First-principles data

| crystal | symmetry | theory | shear modulus G [GPa] | elastic modulus (E) [GPa] |
|---|---|---|---|---|
| CaTi₃O₇ | Pnma, no. 62 | r²SCAN+U | 41 | 94 |
| La₃O₃Se | R-3, no. 148 | DFT (r2SCAN) | 43 | 111 |